First-principles data

Formula; Space group; System; Functional; Remark; ²⁷Al quadrupolar coupling constant [MHz]; Voronoi spin population of the atom [electrons]
theta-aluminum(III) oxide; C2/m; V_O–V_O pair, charge +1, spin 1/2, on the O site with 3 Al at a mean 1.83 Å and the O site with 3 Al at a mean 1.79 Å, about C1 symmetry, nucleus: Al with 5 O at 1.84 to 1.96 Å, 3.48 Å from the atom with the most spin; r2SCAN on HSE06 geometries; this charge is never the stable one; 7.98; 0.138